Simulation summary

With rigid-ion Morse (force field), we obtain for Ba2TiSnO6 (Fm-3m) (at 4 GPa) an average volume per atom of 13 Å3/atom.